DFT results

| Compound | Case | Theory | Remark | Result |
|---|---|---|---|---|
| Cd–Os pair (neutral atoms, isolated) | lowest-energy state found, separate α and β spatial orbitals | scalar-relativistic MP2 | unlike r2SCAN's | number of unpaired electrons (n_α − n_β) at r = 0.9 Å 0.00; number of unpaired electrons (n_α − n_β) at r = 1.3 Å 0.00; number of unpaired electrons (n_α − n_β) at r = 1.6 Å 0.00 |
| free-standing Hf₀.₅Zr₀.₅O₂ slab (parent phase: monoclinic P21/c, orientation: (010), cation layers: 6) | 1 HCl adsorbed on each side of the slab per 27 Å² cell, alternating Hf and Zr cation planes | PBEsol on r²SCAN+rVV10 geometries | not checked against measurements; sensitive to the arrangement of H | magnitude of the vacuum-level offset between the two faces 0.02 eV |